According to r2SCAN ΔSCF on r2SCAN+rVV10 geometries, an F atom (bonded to 2 Hf of the surface) of reacted XeF2 (split into Xe (with no bond to the surface) and 2 × F (on Hf)) on hydroxyl-covered m-HfO2(-111) with terminal OH at 2.3/nm², bridging OH at 2.3/nm² and H2O at 2.3/nm² (coverage 0.76 × 10¹⁴ cm⁻²) (remark: its lab check passed, but had no case like this; other products may be lower) has a core-level F 1s binding energy (from the vacuum level of the adsorbate-free surface, calibrated to one measured line) of 689.58 eV. At the r2SCAN ΔSCF on r2SCAN+rVV10 geometries level, an F atom (bonded to C; one of 2 alike) of intact adsorbed CF2 on bare Cu(111) (coverage 1.14 per nm²) (remark: its lab check passed, but had no case like this) shows a core-level F 1s binding energy (from the Fermi level, calibrated to one measured line) of 685.86 eV. At the r2SCAN ΔSCF on r2SCAN+rVV10 geometries level, an F atom (bonded to 2 Ti of the surface) of reacted HF (split into F (on Ti) and H (on O)) on hydroxylated anatase TiO2(001) slab with 4.7 terminally bound OH per nm² of surface (coverage 0.78 × 10¹⁴ cm⁻²) (remark: its lab check passed, but had no case like this; the real surface's full reconstruction is left out; other products may be lower) shows a core-level F 1s binding energy (from the vacuum level of the adsorbate-free surface, calibrated to one measured line) of 689.22 eV. At the PBEsol ΔSCF on r2SCAN+rVV10 geometries level, a surface F atom (bonded to Si, and to Al of the adsorbate; 0.1 Å above the adsorbate-free surface's top heavy atom) beside intact adsorbed AlMe3 on F/Si(100)-(2×1) (1 ML, one F per dimer atom) (coverage 0.85 × 10¹⁴ cm⁻²) (remark: its lab check passed, but had no case like this; at best metastable, as a reacted form is lower) shows a core-level F 1s binding energy (from the vacuum level of the adsorbate-free surface, calibrated to one measured line) of 692.42 eV. According to r2SCAN ΔSCF on r2SCAN+rVV10 geometries, an F atom (bonded to B) of intact adsorbed BF3 on (0001)-oriented wurtzite-phase ZnO, surface-hydroxylated to 5.6 bridging OH groups/nm² (coverage 0.92 × 10¹⁴ cm⁻²) (remark: its lab check passed, but had no case like this; the slab has an unscreened polarization field; the slab's own field lowers the top's lines by roughly 0.2 eV against the substrate's; a bond of the surface opens) has a core-level F 1s binding energy (from the vacuum level of the adsorbate-free surface, calibrated to one measured line) of 689.18 eV. At the r2SCAN ΔSCF on r2SCAN+rVV10 geometries level, a surface F atom (bonded to Al; 0.1 Å below the adsorbate-free surface's top heavy atom; one of 3 alike) beside intact adsorbed HBr on AlN(0001) with 0.75 F per top-layer Al atom (coverage 1.00 × 10¹⁴ cm⁻²) (remark: its lab check passed, but had no case like this; the slab has an unscreened polarization field; the slab's own field lowers the top's lines by roughly 0.55 eV against the substrate's; at best metastable, as a reacted form is lower; a bond of the surface opens) shows a core-level F 1s binding energy (from the vacuum level of the adsorbate-free surface, calibrated to one measured line) of 690.31 eV. At the HSE06 ΔSCF on r2SCAN+rVV10 geometries level, an F atom (bonded to Ga of the surface; F-surface Ga 1.77 Å) of reacted NF3 (split into FN (on As and Ga) and 2 × F (on Ga)) on bare (110) face of GaAs (coverage 0.74 × 10¹⁴ cm⁻²) (remark: its lab check passed, but had no case like this; other products may be lower) shows a core-level F 1s binding energy (from the vacuum level of the adsorbate-free surface, calibrated to one measured line) of 687.92 eV. According to HSE06 ΔSCF on r2SCAN+rVV10 geometries, an F atom (in F5Mo; bonded to Mo, and to 2 La of the surface; F-Mo 1.93 Å, F-surface La 2.84 to 2.87 Å; one of 2 alike) of reacted MoF6 (split into F5MoO (with O from the slab, on La) and F (on La)) on clean h-La2O3(0001) surface (coverage 0.83 × 10¹⁴ cm⁻²) (remark: its lab check passed, but had no case like this; other products may be lower; a little less sure, as it converged slowly) has a core-level F 1s binding energy (from the vacuum level of the adsorbate-free surface, calibrated to one measured line) of 690.97 eV. According to r2SCAN ΔSCF on HSE06 geometries, an added F atom (bonded to 1 Ga at 1.90 Å and 1 In at 2.24 Å with an angle of 111°; 1.2 Å into the amorphous In3GaZn2O8 from the interface) at an O vacancy with added F (charge +1; 1.2 Å into the amorphous In3GaZn2O8 from the interface) in a stack of a-Al2O3 on a-In3GaZn2O8 (remark: atoms' shifts narrowly missed their lab check; one small model of the interface) has a core-level F 1s binding energy (from the valence band maximum of amorphous In3GaZn2O8, calibrated to one measured line) of 683.92 eV. At the RPBE ΔSCF on r2SCAN+rVV10 geometries level, an F atom (bonded to Ti, and to Mo of the surface; one of 3 alike) of intact adsorbed TiF4 on bare Mo(110) (coverage 0.89 per nm²) (remark: its lab check passed, but had no case like this) shows a core-level F 1s binding energy (from the Fermi level, calibrated to one measured line) of 684.37 eV. At the PBEsol ΔSCF on r2SCAN+rVV10 geometries level, an F atom (in C2HF3O2; bonded to C; one of 3 alike) of reacted CF3COOH (inserted into a surface Si-N bond) on amorphous Si2N2O surface with NH2, OH and NH densities of 1.7, 3.4 and 3.4 nm⁻², respectively (coverage 0.85 × 10¹⁴ cm⁻²) (remark: its lab check passed, but had no case like this; one small patch, and a learned potential made the glass; the surface is metastable, as it has a lower form; other products may be lower) shows a core-level F 1s binding energy (from the vacuum level of the adsorbate-free surface, calibrated to one measured line) of 693.09 eV. At the HSE06 ΔSCF on r2SCAN+rVV10 geometries level, an F atom (bonded to C; F-C 1.36 Å; one of 2 alike) of intact adsorbed hexafluorobutadiene on bare (10-10) face of GaN (coverage 1.01 × 10¹⁴ cm⁻²) (remark: its lab check passed, but had no case like this) shows a core-level F 1s binding energy (from the vacuum level of the adsorbate-free surface, calibrated to one measured line) of 690.53 eV. At the r2SCAN ΔSCF on HSE06 geometries level, an added F atom (bonded to 1 Si at 1.92 Å and 1 In at 2.19 Å with an angle of 100°; 1.4 Å into the amorphous SiO2 from the interface) at an O vacancy with added 2 F (charge 0; 1.8 Å into the amorphous SiO2 from the interface) in a stack of amorphous SiO2 on amorphous InGaZnO4 (model 2) (remark: atoms' shifts narrowly missed their lab check; one small model of the interface) shows a core-level F 1s binding energy (from the valence band maximum of amorphous InGaZnO4, calibrated to one measured line) of 682.94 eV. According to r2SCAN ΔSCF on HSE06 geometries, an added F atom (bonded to 3 Hf at 2.17 to 2.37 Å; 1.8 Å into the amorphous HfO2 from the interface) at an O vacancy with added F (charge +1; 1.8 Å into the amorphous HfO2 from the interface) in a stack of a-HfO2 on a-InGaZn4O7 (remark: atoms' shifts narrowly missed their lab check; one small model of the interface) has a core-level F 1s binding energy (on a scale that puts the mean O 1s line of the amorphous HfO2 at 531 eV, calibrated to one measured line of each element) of 686.94 eV. At the PBEsol ΔSCF on r2SCAN+rVV10 geometries level, an F atom (bonded to C; F-C 1.31 Å; one of 2 alike) of intact adsorbed hexafluorobutadiene on bare (100) face of MgO (coverage 0.71 × 10¹⁴ cm⁻²) (remark: its lab check passed, but had no case like this; at best metastable, as a reacted form is lower) shows a core-level F 1s binding energy (from the vacuum level of the adsorbate-free surface, calibrated to one measured line) of 692.77 eV. At the r2SCAN ΔSCF on r2SCAN+rVV10 geometries level, an F atom (in F4Mo; bonded to Mo, and to Ga of the surface; F-Mo 1.99 Å, F-surface Ga 1.94 Å) of reacted MoF6 (split into F4Mo (on Ga and O) and 2 × F (on Ga)) on bare β-Ga2O3(010) (coverage 0.73 per nm²) (remark: its lab check passed, but had no case like this; the surface is metastable, as it has a lower form; other products may be lower; less sure, as electrons probably drifted into a level that the hole pulls down) shows a core-level F 1s binding energy (from the vacuum level of the adsorbate-free surface, calibrated to one measured line) of 691.73 eV. According to r2SCAN ΔSCF on r2SCAN+rVV10 geometries, an F atom (bonded to C, and to Zr of the surface) of intact adsorbed hexafluorobutadiene on surface-hydroxylated m-ZrO2(-111) (4.5 OH_br/nm²) (coverage 0.75 × 10¹⁴ cm⁻²) (remark: its lab check passed, but had no case like this) has a core-level F 1s binding energy (from the vacuum level of the adsorbate-free surface, calibrated to one measured line) of 691.41 eV. According to r2SCAN ΔSCF on HSE06 geometries, an added F atom (bonded to 1 Al at 1.70 Å; 0.9 Å into the amorphous Al2O3 from the interface) at an As dangling bond (backed by one As, one Ga and one In) with added F (charge -2; at the interface) in a stack of Al2O3 on As-terminated In0.5Ga0.5As(001) (remark: atoms' shifts narrowly missed their lab check; one small model of the interface; the alloy is an ordered stand-in; the passivant doesn't stay bonded at the defect; the defect has rebonded away from its first site) has a core-level F 1s binding energy (from the valence band maximum of In0.5Ga0.5As, calibrated to one measured line) of 683.34 eV. At the r2SCAN ΔSCF on r2SCAN+rVV10 geometries level, an F atom (bonded to Si and Ti of the surface) of reacted SF4 (split into S (on Si and Ti), 3 × F (on Ti) and F (on Si and Ti)) on clean (001) face of TiSi2 in the C54 structure (coverage 0.64 × 10¹⁴ cm⁻²) (remark: its lab check passed, but had no case like this; the thin slab distorts; the surface is metastable, as it has a lower form; other products may be lower) shows a core-level F 1s binding energy (from the Fermi level, calibrated to one measured line) of 685.16 eV. According to r2SCAN ΔSCF on r2SCAN+rVV10 geometries, an F atom (bonded to Si of the surface; F-surface Si 1.63 Å) of reacted F2 (split into 2 × F (on Si)) on Cl/Si0.5Ge0.5(100)-(2×1) with two Cl per dimer, one on each atom (coverage 0.82 × 10¹⁴ cm⁻²) (remark: one random arrangement of the alloy; other products may be lower) has a core-level F 1s binding energy (from the vacuum level of the adsorbate-free surface, calibrated to one measured line) of 691.54 eV. According to PBEsol ΔSCF on r2SCAN+rVV10 geometries, an F atom (bonded to B; accepting an H bond from N; one of 3 alike) of intact adsorbed BF3 on (111) surface of TiN with a full NH overlayer where the next nitrogen layer would lie (coverage 1.08 × 10¹⁴ cm⁻²) (remark: its lab check passed, but had no case like this; an idealized termination) has a core-level F 1s binding energy (from the Fermi level, calibrated to one measured line) of 685.72 eV. At the HSE06 ΔSCF on r2SCAN+rVV10 geometries level, an F atom (bonded to Si; one of 2 alike) of intact adsorbed SiF2 on (0001) surface of α-quartz (SiO2) with 9.7 geminal silanol groups per nm² (coverage 0.70 × 10¹⁴ cm⁻²) (remark: its lab check passed, but had no case like this) shows a core-level F 1s binding energy (from the vacuum level of the adsorbate-free surface, calibrated to one measured line) of 691.19 eV. According to PBEsol ΔSCF on r2SCAN+rVV10 geometries, an F atom (bonded to C; F-C 1.39 Å; one of 3 alike) of intact adsorbed hexafluorobutadiene on clean β-Si3N4(0001) surface (coverage 0.67 × 10¹⁴ cm⁻²) (remark: its lab check passed, but had no case like this; the surface is metastable, as it has a lower form; at best metastable, as a reacted form is lower) has a core-level F 1s binding energy (from the vacuum level of the adsorbate-free surface, calibrated to one measured line) of 692.15 eV. At the r2SCAN ΔSCF on HSE06+D3(BJ) geometries level, an added F atom (bonded to 1 Hf at 1.92 Å; 0.1 Å into the monolayer WSe2 from the interface) at a Se vacancy with added 2 F (charge -1; spin moment 1 μB; 1.3 Å into the monolayer WSe2 from the interface) in a stack of a-HfO2-coated WSe2 monolayer (remark: atoms' shifts narrowly missed their lab check; one small model of the interface; the mean of any spin-split line) shows a core-level F 1s binding energy (from the valence band maximum of monolayer WSe2, calibrated to one measured line) of 683.23 eV.